{"formula": "HfTiSiN4", "sg": "P4122", "xc": "r²SCAN", "E_f [eV/atom]": -1.40}
{"formula": "La5Tl3", "sg": "I4/mcm", "xc": "r²SCAN", "average volume per atom [Å3/atom]": 33.3}